r²SCAN predicts that Se substituting for Bi in MgAgBi (P4/nmm) (1 in 8) has a density of states within about 0.4 eV of the Fermi level of 0.242 states/eV per atom. HSE gives Sc_Ga⁰ in ScZrCu₄Ga₂ (No. 187) (32-atom cell) a density of states within about 0.4 eV of the Fermi level of 0.341 states/eV per atom. GGA-PBEsol gives W₂Cr₄GeSi (No. 123) a density of states within about 0.4 eV of the Fermi level of 0.916 states/eV per atom, a spin polarisation near the Fermi level of -13.92 % and a largest spin moment on one atom of 0.768 μB. r²SCAN predicts that NaTi₅Se₈ (No. 12) has a density of states within about 0.4 eV of the Fermi level of 0.670 states/eV per atom. GGA-PBEsol gives Y₂PdGa₇ (No. 99) a density of states within about 0.4 eV of the Fermi level of 0.302 states/eV per atom. DFT-LDA predicts that Si_Ge in Sc₂CoAl₄Ge₂ (No. 139) (1 in 8) has a density of states within about 0.4 eV of the Fermi level of 0.316 states/eV per atom. r²SCAN gives Li_Ti (next to 9 Pd and 5 Ti) in Ti₃Pd₅ (No. 123) (1 in 12) a density of states within about 0.4 eV of the Fermi level of 0.639 states/eV per atom. GGA-PBEsol gives N_S (site 2 of 2) in La₈As₃PS₄ (No. 166) (1 in 8) a density of states within about 0.4 eV of the Fermi level of 0.357 states/eV per atom. r2SCAN-L predicts that TaCo₄Ag (No. 216) has a density of states within about 0.4 eV of the Fermi level of 1.125 states/eV per atom, a spin polarisation near the Fermi level of -48.51 % and a largest spin moment on one atom of 1.111 μB. HSE predicts that V_Y⁰ (site 1 of 3) in Y₅Zr₃N₈ (No. 166) (32-atom cell) has a density of states within about 0.4 eV of the Fermi level of 0.119 states/eV per atom. r²SCAN gives N substituting for C (next to 4 Ta and 2 W) in Ta5WC6 (C2/m) (1 in 18) a density of states within about 0.4 eV of the Fermi level of 0.323 states/eV per atom. GGA-PBEsol gives Cd_Ga in Y₂GaSnGe (No. 11) (1 in 6) a density of states within about 0.4 eV of the Fermi level of 0.567 states/eV per atom.